At the DFT-PBEsol level, GaScBi2 (Ama2) (on the lattice of GaAlBi2) shows a computed minimum direct band gap of 0.434 eV.